1. the gas-phase dissociative ionization e⁻ + TiS → Ti + S⁺ + 2 e⁻: B2GP-PLYP-D3(BJ)//ωB97X-D3(BJ) (remark: not checked against measurements; a ground state's spin is unsure) thermochemical threshold Eth(0 K) 14.77 eV
2. gas-phase dissociative ionization e⁻ + BH2(vinyl) → BH2⁺ + C2H3 + 2 e⁻: CCSD(T)//ωB97X-D3(BJ) (remark: not checked against measurements) thermochemical threshold Eth(0 K) 13.20 eV